First-principles data

| Formula | Space group | Case | Method | Surface energy [J/m2] |
|---|---|---|---|---|
| Zn₁₁Sn₃Ge₄Sb₂Te₁₀(011̄1) surface | No. 156 | - | r2SCAN+rVV10 | 0.72 |
| TaW4C5 | Amm2 | (021) surface | r2SCAN | 3.71 |